Calculated properties

Compound	System	Theory	Remark	Result
free-standing (010) slab of monoclinic (P21/c) HfO2 with 2 cation layers	pristine surface	r2SCAN+rVV10	the same calculation in HSE06 missed its lab check; it may have no barrier to the lower form; only metastable; the k-mesh can miss a band edge	average bulk-referenced IP of the two surfaces 7.41 eV
free-standing (-101) slab of monoclinic (P21/c) Hf0.5Zr0.5O2 with 8 cation layers	alternating Hf/Zr layers, coverage of 1 H2O per 35 Å² surface cell on each side	one-shot HSE06 on r2SCAN+rVV10 orbitals and geometries	not checked against measurements; sensitive to the arrangement of H; the k-mesh can miss a band edge	VBM depth below the mean vacuum level of the two faces 7.72 eV; depth of the conduction band minimum below the vacuum level, averaged over both faces 2.12 eV; computed band gap (counting any surface states) 5.60 eV
a free-standing (001) film of 6 cation layers cut from polar orthorhombic (Pca21) ZrO2	polar axis c, with 1 × (O replaced by N on the positive face and O replaced by F on the negative face) per 27 Å² cell	HSE06 on r2SCAN+rVV10 geometries	not checked against measurements; the k-mesh can miss a band edge	ionization energy at the positive polar face 8.09 eV; IE of the P⁻ face 7.46 eV; electron affinity χ of the positively poled surface 3.79 eV; EA of the negatively polarized surface 3.16 eV; computed band gap (counting any surface states) 4.30 eV
unsupported 6-cation-layer slab model of the rutile (P42/mnm) TiO2 (101) surface	2×1 cell, with 2 × (O replaced by 2 F) on each face per 50 Å² cell	one-shot HSE06 on r2SCAN+rVV10 orbitals and geometries	this method missed its lab check; the k-mesh can miss a band edge	average bulk-referenced IP of the two surfaces 8.87 eV